Computed values

[MACE-MPA-0 (machine-learned potential)] titanium orthosilicate (No. 3): bulk modulus = 20 GPa
[PET-OMat-S (machine-learned potential)] Pd4FePt3 intermetallic (No. 139): bulk modulus = 164 GPa
[PET-OMat-S (machine-learned potential)] Zn2CdHgS4 (zinc cadmium mercury sulfide) (No. 111): bulk modulus = 59 GPa
[PET-OMat-S (machine-learned potential)] Au2HfS3 (gold hafnium sulfide) (No. 9): bulk modulus = 6 GPa
[MEAM (force field)] FeCo3 intermetallic (No. 12): bulk modulus = 208 GPa
[PET-OMat-S (machine-learned potential)] LiZn intermetallic (No. 221): bulk modulus = 35 GPa
[r2SCAN+rVV10] PbSbS2Br (No. 12): bulk modulus = 33 GPa
[PET-OMat-S (machine-learned potential)] InGaAlAs3 (indium gallium aluminum arsenide) (No. 25): bulk modulus = 57 GPa
[PET-OMAD-S (machine-learned potential)] Cd6Se5Te (No. 146): bulk modulus = 48 GPa
[LDA] gallium monoarsenide: bulk modulus = 73 GPa [observed: bulk modulus 75.5 GPa (zincblende, 300 K)]
[SevenNet-0 (machine-learned potential)] Ba2TiPbO6 (barium titanium lead oxide) (No. 123): bulk modulus = 118 GPa
[PBE] InGaSe2 (indium gallium selenide) (No. 123): bulk modulus = 53 GPa
[LDA] CdZnSe2 (I-42d): bulk modulus = 63 GPa
[optB88-vdW] B1 zirconium(III) nitride: bulk modulus = 254 GPa [observed: bulk modulus 249 GPa (cubic rocksalt)]
[PBEsol] Y2PF3 (No. 65): bulk modulus = 67 GPa
[PBEsol] trisilver arsenide (No. 194): bulk modulus = 96 GPa
[PET-OMAD-S (machine-learned potential)] KNaAl2Te4 (potassium sodium aluminum telluride) (No. 97): bulk modulus = 22 GPa
[PET-OMat-S (machine-learned potential)] In4P3Sb (No. 8): bulk modulus = 50 GPa
[PBE] scandium monoselenide (No. 225), at the lattice parameters of YSe: bulk modulus = 39 GPa
[PBE] V2MnCoP2 (vanadium manganese cobalt phosphide) (No. 160): bulk modulus = 205 GPa
[EAM (force field)] TiWCu4 intermetallic (No. 216): bulk modulus = 154 GPa
[r2SCAN] tungsten monophosphide (No. 109): bulk modulus = 253 GPa
[PBE] metallic silver: bulk modulus = 93 GPa [observed: bulk modulus 100 GPa (fcc)]
[PET-OMat-S (machine-learned potential)] CrHfN2 (P4/mmm): bulk modulus = 219 GPa